Simulation summary

| Compound | Space group | System | Method | Remark | Result |
|---|---|---|---|---|---|
| the third transition state in the aqueous cleavage of the Si-O bond of SiF3-OZr(OH)3 (a cluster model of a silicate of Zr) by acid hydrolysis with H3O⁺ | - | 3 further explicit waters, etchant at 1 mol/L, associative path; at this point: Si-O breaks | B3LYP-D4/C-PCM | - | length of the Si–O bond to the leaving group 2.496 angstrom; imaginary frequency magnitude 94 cm^-1 |
| Hf on Si's site near the interface of pseudomorphic Si0.75Ge0.25 on Si(001) | - | 2.0 Å into the Si from interface 1, at a site bonded to 4 Si | TASK | one site in one model; one charge is only metastable; includes a wider rearrangement of the stack | energy of the +2/0 transition level relative to the valence-band edge of Si0.75Ge0.25 -0.54 eV |
| PtAl2 intermetallic | Fm-3m, #225 | point defect Ta_Pt | RPBE on r²SCAN geometries | not checked against measurements | heat of solution of tantalum (references: bulk Ta and bulk Pt) 4.84 eV |
| hexagonal La2O3 | P-3m1 | Si on La's site next to interstitial H, charge +1, spin 1/2, about C1 symmetry, nucleus: La with 7 O at 2.40 to 2.85 Å, 3.84 Å from the atom with the most spin | r²SCAN on HSE06 geometries | hardly checked against measurements for such a metal; this charge is never the stable one; probably depends on the cell's size; the orbital term is left out, and may be large; the isotropic part lacks core polarization | ¹³⁹La Fermi contact hyperfine coupling 43.7 MHz; b(¹³⁹La) (A∥ = a_iso + 2b) 10.4 MHz |
| reaction Mo(N(CH3)2)4* + O* → Mo(CH3NCH2)(N(CH3)2)3* + OH* on Mo(321) precovered with 10.8 O per nm² | - | in-plane cell area 1.67 nm² | RPBE//rev-vdW-DF2 | the layer rearranges into a higher form than its reference, and a lower one may exist | reaction barrier referenced to the separately adsorbed reactants 1.24 eV |
| 0.25 ML O(fcc)/Ir(111)-(2×2) | - | Cl atom (bonded to Ir of the surface) of reacted NbCl5 (split into Cl4Nb (on Ir and O) and Cl (on Ir)), at a coverage of 0.98/nm² | PBEsol ΔSCF on r²SCAN+rVV10 geometries | its lab check passed, but had no case like this; other products may be lower | BE(Cl 2p3/2) relative to the Fermi edge with single-line experimental calibration 196.97 eV |
| Ge(111) with one H bonded to every outermost Ge atom | - | etch step (*Ge)3GeCl + H2O(g) → (*Ge)2GeCl(OH) + *GeH (H2O breaking the Ge-Ge back bond), surface area of 1.25 nm² per cell | transition-state theory on r²SCAN+rVV10 | this method missed its lab check on barriers | log10 of the reaction rate per free site (s⁻¹) from the gas at 1 Torr and 25 °C -29.2; log10 of the reaction rate per free site (s⁻¹) from the gas at 1 Torr and 250 °C -15.8; log10 of the reaction rate per free site (s⁻¹) from the gas at 1 Torr and 600 °C -8.4; log10 of the rate coefficient in s⁻¹ for crossing the activation barrier from the adsorbed state, 25 °C -23.3; log10 of the rate coefficient in s⁻¹ for crossing the activation barrier from the adsorbed state, 250 °C -8.8 |
| amorphous ternary oxide containing gallium and zinc in a mole ratio of 1 to 1 | - | O atom (bonded to 1 Ga and 3 Zn; 3.60 Å from the defect) at an O vacancy holding one H (charge -1; as H on metal; the missing O was bonded to 2 Ga and 1 Zn; nearest metals Ga at 1.8 Å, Ga at 1.8 Å, Zn at 2.4 Å, Zn at 3.0 Å and Zn at 3.3 Å) | LAK on r²SCAN geometries | such values missed their lab check; a learned potential made the glass; metals trap two of the electrons | oxygen-17 quadrupolar coupling C_Q -2.86 MHz |